Within r2SCAN ΔSCF on r2SCAN+rVV10 geometries, a surface Mo atom (bonded to H, O and 10 Mo; 1.1 Å below the adsorbate-free surface's top heavy atom) beside reacted acetylacetone (enol) (split into C5H7O2 (on Mo) and H (on Mo)) on Mo(110)-(2×1) with 0.5 ML of O in threefold hollow sites (coverage 0.89 per nm²) (remark: its lab check passed, but had no case like this; other products may be lower) is found to have a core-level Mo 3d5/2 binding energy (from the Fermi level, calibrated to one measured line) of 228.13 eV, a core-level Mo 3d5/2 binding-energy shift (relative to the substrate's own line) of 0.23 eV, an initial-state part of the Mo 3d5/2 shift (relative to the substrate's own line) of 0.29 eV and a final-state (screening) part of the Mo 3d5/2 shift (relative to the substrate's own line) of -0.06 eV. A Mo atom (in ClMoO2; bonded to 2 O and Cl, and to 2 O of the surface) of the adsorbed product of the step MoO2Cl2 → MoO2Cl* + Cl* on pristine (-111) facet of m-HfO2 (coverage 0.76 per nm²) was studied in HSE06 ΔSCF on r2SCAN+rVV10 geometries (remark: its lab check passed, but had no case like this; its calibration, in a metal, may not carry over; the product may have lower forms; less sure, as electrons probably drifted into a level that the hole pulls down; functionals disagree widely; less sure for a transition metal in a compound), where its core-level Mo 3d5/2 binding energy (from the vacuum level of the adsorbate-free surface, calibrated to one measured line) equals 239.03 eV. A Mo atom (bonded to 2 O and 2 Cl, and to 2 Ir of the surface) of intact adsorbed MoO2Cl2 on pristine Ir(111) (coverage 0.98 per nm²) was studied in r2SCAN ΔSCF on r2SCAN+rVV10 geometries (remark: its lab check passed, but had no case like this; partly dissociated, with a bond stretched by over 18%; its calibration, in a metal, may not carry over; at best metastable, as a reacted form is lower; less sure for a transition metal in a compound), where its core-level Mo 3d5/2 binding energy (from the Fermi level, calibrated to one measured line) equals 229.61 eV. A Mo atom (in Cl2MoO; bonded to O and 2 Cl, and to 2 O of the surface) of the adsorbed product of the step O-H* + O-MoOCl3* → (O)2MoOCl2* + HCl (earlier: MoOCl4 binds at O-H and loses Cl as HCl) on amorphous SiO2 bearing 4.1 OH groups per square nanometer (coverage 0.69 per nm²) was studied in PBEsol ΔSCF on r2SCAN+rVV10 geometries (remark: its lab check passed, but had no case like this; one small patch, and a learned potential made the glass; the surface is metastable, as it has a lower form; its calibration, in a metal, may not carry over; the product may have lower forms; less sure, as electrons probably drifted into a level that the hole pulls down; functionals disagree widely; less sure for a transition metal in a compound), where its core-level Mo 3d5/2 binding energy (from the vacuum level of the adsorbate-free surface, calibrated to one measured line) equals 238.80 eV. A Mo atom (bonded to 6 F) of intact adsorbed MoF6 on pristine Cu(111) (coverage 1.14 per nm²) was studied in RPBE ΔSCF on r2SCAN+rVV10 geometries (remark: its lab check passed, but had no case like this; its calibration, in a metal, may not carry over; about the mean of a spin-split line; less sure for a transition metal in a compound), where its core-level Mo 3d5/2 binding energy (from the Fermi level, calibrated to one measured line) equals 229.83 eV.